We ran RPBE on r2SCAN geometries on vacancy-assisted zirconium migration in cubic OsAl (#221) (from substitutional Zr on the Os sublattice plus an Os vacancy, the most stable pair having Zr on an Al site) (remark: the same calculation in r2SCAN missed its lab check; an upper bound) and found that its Q at fixed vacancy concentration is 2.68 eV. We ran PBEsol on r2SCAN geometries on vacancy-assisted niobium migration in tetragonal molybdenum disilicide (MoSi2) (#139) (replacing molybdenum, with a molybdenum-site vacancy as its partner) (remark: the same calculation in r2SCAN missed its lab check; may not be converged with the cell's size; a structure wasn't relaxed in its final electronic state; an upper bound) and found that its Q at fixed vacancy concentration is 6.20 eV. We ran RPBE on r2SCAN geometries on vacancy-assisted palladium migration in orthorhombic iridium monosilicide (IrSi) (#62) (Si-substitutional, in a pair with V_Si, axes chosen so that c > a > b) (remark: the same calculation in r2SCAN missed its lab check; an upper bound) and found that its Q at fixed vacancy concentration is 0.27 eV. When vacancy-assisted nickel migration in orthorhombic titanium disilicide (TiSi2) (#63) (Si-site substitution plus Si vacancy, a < c < b cell convention) is calculated with RPBE on r2SCAN geometries (remark: the same calculation in r2SCAN missed its lab check), the Q at fixed vacancy concentration is 1.47 eV. When vacancy-assisted iridium migration in cubic titanium carbide (TiC) (#225) (replacing titanium, with a titanium-site vacancy as its partner) is calculated with RPBE on r2SCAN geometries (remark: the same calculation in r2SCAN missed its lab check), the Q at fixed vacancy concentration is 5.60 eV. When vacancy-assisted germanium migration in hexagonal molybdenum monocarbide (MoC) (#187) (replacing molybdenum, with a molybdenum-site vacancy as its partner) is calculated with r2SCAN (remark: this method missed its lab check), the Q at fixed vacancy concentration is 1.98 eV. When Zn migration by the vacancy mechanism in Ni2Si (Pnma) (on Ni's site, paired with a vacancy of Ni, axes b < a < c) is calculated with RPBE on r2SCAN geometries (remark: the same calculation in r2SCAN missed its lab check), the Q at fixed vacancy concentration is 0.86 eV. We ran r2SCAN on vacancy-assisted cobalt migration in cubic ScAl (#221) (replacing scandium, with a scandium-site vacancy as its partner) (remark: this method missed its lab check; the whole cell distorts, so it may depend on the cell's size; may not be converged with the cell's size) and found that its Q at fixed vacancy concentration is 1.32 eV. When vacancy-assisted cadmium migration in orthorhombic nickel monosilicide (NiSi) (#62) (Si-substitutional, in a pair with V_Si, axes chosen so that c > a > b) is calculated with optB86b-vdW on r2SCAN geometries (remark: the same calculation in r2SCAN missed its lab check; an upper bound), the Q at fixed vacancy concentration is 1.48 eV. When vacancy-assisted niobium migration in tetragonal dititanium nitride (Ti2N) (#136) (replacing titanium, with a titanium-site vacancy as its partner) is calculated with r2SCAN (remark: this method missed its lab check), the Q at fixed vacancy concentration is 2.70 eV. We ran RPBE on r2SCAN geometries on vacancy-assisted magnesium migration in hexagonal tantalum diboride (TaB2) (#191) (replacing tantalum, with a tantalum-site vacancy as its partner) (remark: the same calculation in r2SCAN missed its lab check; a structure wasn't relaxed in its final electronic state) and found that its Q at fixed vacancy concentration is 6.21 eV. We ran PBEsol on r2SCAN geometries on vacancy-assisted lanthanum migration in trigonal diniobium nitride (Nb2N) (#162) (replacing niobium, with a niobium-site vacancy as its partner) (remark: the same calculation in r2SCAN missed its lab check) and found that its Q at fixed vacancy concentration is 2.83 eV.